Computed values

crystal	symmetry	system	method	remark	result
reaction of Al(CH3)2(OH) with H2O to form Al(CH3)(OH)2 and CH4 in the gas phase	-	-	ωB97M-V//ωB97X-D3(BJ)	-	enthalpy change from reactants to products at 298 K -140.2 kJ mol⁻¹; Gibbs free energy change for the reaction at 100 °C and 1 bar -133.6 kJ mol⁻¹; Gibbs free energy change for the reaction at 200 °C and 1 bar -132.0 kJ mol⁻¹; Gibbs free energy change for the reaction at 300 °C and 1 bar -130.5 kJ mol⁻¹; Gibbs free energy change for the reaction at 400 °C and 1 bar -128.9 kJ mol⁻¹
O diffusion toward the bulk at the Ru(10-10) surface	-	the most weakly bound atom of an adsorbed layer of 10.1 O atoms/nm² (7 per cell), with the others left on the surface, from its most stable site up to 2.15 Å deep to that 2.15 to 4.3 Å deep	BEEF-vdW on rescaled rev-vdW-DF2 geometries	not checked against measurements; the saddle leads to a state with another adatom moved	zero-point-exclusive overall barrier height 1.92 eV
formation of BF2(OOH) and Si(OH)4 from H2O2 and Si(OH)3(OBF2) in aqueous solution	-	undissociated molecules at 1 mol/L in pure water, no explicit solvent	r2SCAN-D4/SMD//B3LYP-D4	checked against only a few measurements	ΔG_rxn at 25 °C 9.9 kJ mol⁻¹
reaction TaH(NH3)Cp2* → TaHCp2* + NH3* on N-terminated ε-TaN(10-11)	-	-	r2SCAN+rVV10//rev-vdW-DF2	the same calculation in rev-vdW-DF2 missed its lab check; an adsorbate's ring lies on the surface, and has nearly left its metal; the barrier may be far too high, as the path may not begin at the reactant's lowest pose	intrinsic activation energy of the surface step, from the adsorbed reactant 0.85 eV
wurtzite GaN	-	boron on the nitrogen site, charge -1, 1 unpaired electron, no free-carrier scattering, 1e20 defects/cm³, averaged over directions	HSE06 (partly with r2SCAN force constants) + T-matrix and Boltzmann transport	the same calculation in r2SCAN missed its lab check on dopants that give free carriers; the defect's scattering is probably a little low; leaves out scattering by the defect's spin or reorientation; the change in the bonds probably reaches beyond the atoms calculated; from a small supercell, whose images affect the defect strongly	lattice thermal conductivity at 300 K with defect scattering from force-constant changes only 92.9 W m⁻¹ K⁻¹
CH3C(C)NC adsorbed on (110)-oriented, Al/Co-terminated CoAl after predeposition of 14.3 Al atoms per nm²	-	0.91 nm² cell	rev-vdW-DF2	this method missed its lab check on clean surfaces; the program warned about an electronic state	weakening of adsorption relative to the clean surface (positive if weaker) 0.73 eV
Ruddlesden-Popper Ba4Ti3O10	-	(001) film at +2% biaxial strain, space group Fmm2	DFT (LDA)	not checked against measurements	energy of the strained cell relative to the stress-free cell 110.1 meV per formula unit; mean in-plane stress (positive for tension) 3.5 GPa
AlH2(N(CH3)3)* → AlH2* + N(CH3)3* on the Al-terminated NiAl(100) surface	-	-	r2SCAN+rVV10//rev-vdW-DF2	the same calculation in rev-vdW-DF2 missed its lab check; only an estimate, as no saddle converged	intrinsic activation energy of the surface step, from the adsorbed reactant 1.07 eV
Nb7B4C4	Immm, orthorhombic	r2SCAN structure, axes a < b < c	DFT-HSE06	-	specific Sharvin conductance, (001) plane 0.156 ×10¹⁵ S/m²; specific Sharvin conductance, (100) plane 0.475 ×10¹⁵ S/m²; specific Sharvin conductance, (010) plane 0.419 ×10¹⁵ S/m²; specific Sharvin conductance, (110) plane 0.431 ×10¹⁵ S/m²; specific Sharvin conductance, (101) plane 0.473 ×10¹⁵ S/m²; specific Sharvin conductance, (011) plane 0.418 ×10¹⁵ S/m²
bare Mo(110) surface	-	C atom (in C14H20HfO; bonded to H and 2 C, and to 2 Mo of the surface; one of 3 alike) of reacted Hf(MeCp)2Me(OMe) (rearranged), coverage 0.65 per nm²	RPBE ΔSCF on r2SCAN+rVV10 geometries	not checked against measurements; other products may be lower	core-level C 1s binding-energy shift (relative to C bonded to H, 2 C and Hf in gaseous Hf(MeCp)2Me(OMe), a weighted mean over 8 such atoms, after adding the adsorbate-free surface's work function) -1.13 eV
amorphous indium zinc oxide with an atomic In:Zn ratio of 1:2	-	H atom (neighbours Zn at 1.76 Å (which has 4 O), In at 1.86 Å (4 O), In at 2.38 Å (5 O); nearest O at 2.43 and 2.46 Å) at an O vacancy with one H 2.7 Å away (charge 0; as H on metal; the missing O was bonded to 1 In and 3 Zn; the metals nearest to the vacant site are Zn at 1.8 Å, Zn at 1.9 Å, Zn at 1.9 Å, In at 2.6 Å and In at 2.9 Å)	DFT-r2SCAN	a learned potential made the glass; it may ionize in a larger cell; this form is never the stable one in HSE06	s-projected atomic spin population (PAW sphere) 0.011 electrons
amorphous indium gallium zinc oxide with an atomic ratio of In:Ga:Zn = 10:1:1	-	O atom (bonded to 4 In; 2.50 Å from the defect) at interstitial H (charge -1; as H on metal; nearest metals Zn at 1.8 Å, In at 1.9 Å, In at 2.9 Å, In at 3.3 Å and In at 3.4 Å)	LAK on r2SCAN geometries	such values missed their lab check; a learned potential made the glass; the structure isn't a minimum in HSE06; usually not the lowest form at this charge; the sign means little, as η is near 1	electric quadrupole coupling constant C_Q of the O-17 nucleus 1.92 MHz